DFT results

When unstrained SnO2 (P42/mnm) is measured, the band gap is 3.6 eV (bulk).
Task: estimate the evGW0@PBEsol result for SnO2 in C2/m (on the lattice of PbO2).
Answer: computed minimum direct band gap 1.450 eV